{"formula": "hexagonal LaNi4B", "sg": "P6/mmm", "xc": "r2SCAN+rVV10", "formation energy per atom [eV per atom]": -0.38}
{"formula": "triclinic Co8(PO4)4BrF3", "sg": "P1", "xc": "r2SCAN+U", "formation energy per atom [eV per atom]": -2.01}